Computed values

formula	system	method	remark	result
amorphous In-Zn oxide (In:Zn = 1:5)	O atom (bonded to 1 In and 3 Zn at 2.01 to 2.13 Å), defect-free, quenched sample 4	r2SCAN with semicore states	such values missed their lab check; a learned potential made the glass	NQCC C_Q for ¹⁷O -3.50 MHz
amorphous InGaZnO_x (In/Ga/Zn molar ratio 3/1/1)	O atom (bonded to 3 In; to 4 In without the defect; 1.82 Å from the defect) at interstitial H (charge -1; as a hydroxyl; nearest metals In at 2.7 Å, In at 2.7 Å, In at 2.7 Å, In at 2.8 Å and Ga at 3.1 Å)	LAK on r2SCAN geometries	such values missed their lab check; a learned potential made the glass; metals trap two of the electrons, and in HSE06 such forms are almost never as stable as charge +1; includes a lasting rearrangement of the glass	NQCC C_Q for ¹⁷O -2.45 MHz
a-InGaO (In:Ga = 1:1)	O atom (bonded to 3 In and 1 Ga; 3.80 Å from the defect) at two interstitial H from a split H2 (charge 0; as one H on metal and a hydroxyl; the metals nearest to either H are In at 1.8 Å, Ga at 2.3 Å, In at 2.7 Å, In at 2.7 Å and In at 2.8 Å)	r2SCAN	such values missed their lab check; a learned potential made the glass; the sign means little, as η is near 1	NQCC C_Q for ¹⁷O -2.58 MHz; EFG asymmetry parameter η 0.99
a-InGaO (In:Ga = 1:2)	O atom (bonded to 3 Ga; 3.34 Å from the defect) at an O vacancy holding one H (charge +1; as H on metal; the missing O was bonded to 1 In and 3 Ga; nearest metals Ga at 1.9 Å, Ga at 1.9 Å, Ga at 2.2 Å, In at 2.3 Å and Ga at 3.4 Å)	r2SCAN	such values missed their lab check; a learned potential made the glass	NQCC C_Q for ¹⁷O 4.54 MHz; EFG asymmetry parameter η 0.51
amorphous Ga-Zn oxide (Ga:Zn = 1:5)	O atom (bonded to 1 Ga and 3 Zn; 3.64 Å from the defect) at an O vacancy holding two H (charge +2; as one H on metal and a hydroxyl; the missing O was bonded to 2 Ga and 1 Zn; nearest metals Ga at 1.7 Å, Zn at 2.0 Å, Ga at 2.9 Å, Zn at 3.0 Å and Ga at 3.3 Å)	LAK on r2SCAN geometries	such values missed their lab check; a learned potential made the glass	NQCC C_Q for ¹⁷O -2.77 MHz
amorphous InGaZnO_x (In/Ga/Zn molar ratio 2/3/1)	O atom (bonded to 3 In and 1 Zn; 3.14 Å from the defect) at an O vacancy (charge +2; the missing O was bonded to 1 In and 2 Ga; nearest metals Ga at 2.4 Å, In at 2.5 Å, Ga at 3.4 Å, In at 3.4 Å and Ga at 3.4 Å)	r2SCAN	such values missed their lab check; a learned potential made the glass; includes a lasting rearrangement of the glass	NQCC C_Q for ¹⁷O -3.05 MHz; EFG asymmetry parameter η 0.83
a-InZnO (In:Zn = 1:2)	O atom (bonded to 2 In and 2 Zn; 2.81 Å from the defect) at an O vacancy holding one H (charge +1; as H on metal; the missing O was bonded to 2 In and 2 Zn; nearest metals Zn at 2.0 Å, In at 2.1 Å, Zn at 2.1 Å, In at 2.5 Å and Zn at 2.9 Å)	r2SCAN	such values missed their lab check; a learned potential made the glass	NQCC C_Q for ¹⁷O -2.48 MHz; EFG asymmetry parameter η 0.42
amorphous InGaZnO_x (In/Ga/Zn molar ratio 1/3/6)	O atom (bonded to 1 Ga and 3 Zn at 1.87 to 2.03 Å), quenched, defect-free, sample ID 8	LAK on r2SCAN geometries	such values missed their lab check; a learned potential made the glass	NQCC C_Q for ¹⁷O -1.96 MHz